Simulation summary

With DFT-LDA, we obtain for NiMoP2 (P6_3/mmc) a volume of 12.9 Å³ per atom.
Calculations on ScCdInO4 (R3m) with MACE-MPA-0 (machine-learned potential) yield a shear modulus (Hill average) of 34.96 GPa, a Young's modulus (Hill average) of 96.10 GPa, an elastic constant C11 of 192.0 GPa, an elastic constant C12 of 119.5 GPa, an elastic constant C13 of 80.62 GPa and an elastic constant C33 of 205.3 GPa.
Calculations on ZrTe2S6 (C2/m) (biaxially strained by -2% in the (001) plane) with rVV10 yield a volume of 24.3 Å³ per atom.
Calculations on Ag2Pd2Al3 (Imm2) with r2SCAN+D3(BJ) (remark: doubtful: the cell and its end members may not have kept one structure) yield an energy of mixing from Ag4Al3 and Pd4Al3 in the Immm structure of -29.65 meV/atom.
Calculations on ZrNbMoN3 (P-3m1) with r2SCAN meta-GGA yield a volume of 10.9 Å³ per atom.
With HSE06 hybrid DFT, we obtain for CuGa7 (Fm-3m) a bulk modulus of 62 GPa.
Calculations on Mg3GeO (Imma) with MACE-MPA-0 (machine-learned potential) (remark: doubtful) yield an elastic Debye temperature of 486.7 K.
Calculations on Ag3NO3Se (R3c) with HSE06 hybrid DFT yield a lattice constant a of 8.583 Å, a lattice constant c of 11.81 Å, a density of 6.143 g/cm³, a mean distance to the nearest neighbour of 1.851 Å and a mean distance from Se to its 4 nearest neighbours of 1.675 Å. Measurements on it find a = 8.462, c = 11.372 Å (α).
Calculations on FrCdI2Cl (P4/mmm) with DFT (PBEsol) yield an elastic Debye temperature of 148.4 K.
With HISS+SOC, we obtain for K2HgPbO4 (P2/m) a calculated band gap of 2.09 eV.
With DFT (PBEsol), we obtain for ScYPt2 (Amm2) an energy of formation of -1.16 eV per atom.
Calculations on TiPd2 (I4/mmm) with r2SCAN meta-GGA (remark: without LO-TO splitting) yield a top optical phonon of 211 cm⁻¹.